Simulation summary

With HSE06 on r²SCAN geometries, we obtain for an O atom (bonded to 1 Ga and 3 Zn; 2.72 Å from the defect) at interstitial H (charge -1; as a hydroxyl; nearest metals Ga at 2.5 Å, Ga at 2.6 Å, Zn at 2.6 Å, Ga at 2.8 Å and Zn at 2.9 Å) in a-InGaZnO4 (cooling rate 270 K/ps) (remark: such values missed their lab check; a learned potential made the glass; it may ionize in a larger cell; metals trap two of the electrons, and in HSE06 such forms are almost never as stable as charge +1) an electric quadrupole coupling constant C_Q of the O-17 nucleus of 2.68 MHz.